First-principles data

Sn6Se5Te [C2/m] was studied in PET-OMAD-S (machine-learned potential) (remark: without LO-TO splitting), where its highest optical phonon frequency at Γ equals 133 cm^-1.
GaSb$_{3}$Se$_{3}$Te$_{3}$ [Pm, no. 6] was studied in rVV10, where its average volume per atom equals 30 Å³ per atom.
Within hybrid DFT (HSE06), CsCdTlCl$_{6}$ [P312, no. 149] is found to have a calculated energy band gap of 3.5 eV.
Within DD-r2SCANH, Mg2GeO4 [Fd-3m] (-1% biaxial strain in the (001) plane) is found to have a calculated direct gap E$_{g}$,dir of 7.174 eV. Measurements on Mg2GeO4 (spinel, Fd-3m) find an optical gap of 5.1 eV (film, spectroscopic ellipsometry).
Within DFT (PBEsol), ZrTiZn [P4/nmm, no. 129] (on the lattice of ZrTiCu) is found to have an electronic density of states near the Fermi level (within about 0.2 eV) of 1.058 states/eV per atom, a direction-averaged ω$_{p}$ of 3.878 eV, a basal-plane Drude plasma energy ħω_p of 4.339 eV, a ħω_p,c of 2.733 eV, a direction-averaged ρλ of 10.10 10⁻¹⁶ Ω m² and an in-plane ρλ product of 8.224 10⁻¹⁶ Ω m².
Ti$_{6}$Mn$_{4}$FeRu [I4/mmm, no. 139] was studied in DFT (PBEsol), where its enthalpy of mixing ΔH$_{mix}$ from the P4/mmm end members Ti$_{3}$Mn$_{2}$Fe and Ti$_{3}$Mn$_{2}$Ru equals 3.287 meV atom⁻¹, its Poisson's ratio (Voigt–Reuss–Hill average) equals 0.319, its isotropic aggregate V$_{P}$ equals 6.479 km/s, its polycrystalline transverse sound velocity equals 3.340 km/s and its Debye temperature from elastic wave velocities equals 474.2 K.
MgHg$_{2}$Cd$_{3}$S$_{3}$Te$_{3}$ [P31m, no. 157] was studied in SevenNet-l3i5 (machine-learned potential), where its formation energy from the elements equals -0.5 eV per atom.
BeCdGeSO$_{3}$ [P1, no. 1] was studied in DFT (r2SCAN), where its mean clamped-ion dielectric constant equals 4.026 and its mean long-wavelength refractive index equals 2.006.
Within DFT (r2SCAN), Cd$_{2}$GeSiBi$_{4}$ [I$\bar{4}$, no. 82] (at 3 GPa) is found to have an average volume per atom of 32 Å³ per atom.
TiSnS$_{2}$Te$_{2}$ [C2, no. 5] was studied in DFT (PBEsol), where its Debye temperature from elastic wave velocities equals 102.5 K.
AlBP2 [P-4m2] (+0.5% biaxial strain in the (001) plane) was studied in DFT (r2SCAN), where its strain energy equals 0.523 meV atom⁻¹ and its half-trace of the in-plane stress tensor (compression negative) equals 1.099 GPa.
IrCu$_{3}$ [Pmmm, no. 47] was studied in hybrid DFT (HSE06), where its polycrystalline transverse sound velocity equals 1.962 km/s and its Debye temperature from elastic wave velocities equals 282.5 K.